Calculated properties

NaLaMn2F8 (I422)
functional: PBE+U
mean atomic volume: 14 Å^3/atom